Computed values

| Compound | Case | Theory | Remark | Calculated mean energy of the majority-spin impurity band in the gap (above the valence band edge) [eV] | Calculated bottom of the majority-spin impurity band in the gap (above the valence band edge) [eV] | Calculated top of the majority-spin impurity band in the gap (above the valence band edge) [eV] | Filling of the majority-spin impurity band in the gap [%] | Share on W of the majority-spin impurity band in the gap [%] | Share on W's neighbors of the majority-spin impurity band in the gap [%] |
|---|---|---|---|---|---|---|---|---|---|
| MgZnO₂ (Pmc21) with W replacing 6.25% of the Mg atoms, i.e. 1.3×10²¹ W atoms per cm³ | ordered alloy host, neutral dopants in a periodic supercell, lattice fixed at undoped r2SCAN values, C_s site, without spin-orbit coupling | HSE06 on r2SCAN geometries | not checked against measurements; another form is close in energy, and other methods may prefer it | 2.80 | 2.58 | 2.94 | 100 | 61 | 18 |